DFT results

Calculations on the (B_Si–Mg_Si) defect complex in 4H-silicon carbide [P6₃mc, No. 186] (4H polytype, charge 0, C1 symmetry) with RPBE at r2SCAN's lattice (remark: the ground state's spin is unsure) yield a shortest B–C bond length at the defect of 1.666 Å.